Calculated properties

Task: estimate the PBEsol on HSE06 geometries result for the chlorine–oxygen complex (Cl(O)–O(i)) in m-ZrO2 (charge -2, spin 1/2, on the O site with 3 Zr at a mean 2.09 Å, about C1 symmetry, nucleus: Zr with 7 O at 2.05 to 2.21 Å, 3.38 Å from the atom with the most spin) (remark: hardly checked against measurements for such a metal; much of the isotropic part may be the PAW potential's error; the isotropic part is numerically unsure by about 3 MHz; the orbital term is left out, and may be large; the isotropic part lacks core polarization).
Answer: isotropic hyperfine parameter a for zirconium-91 -5.14 MHz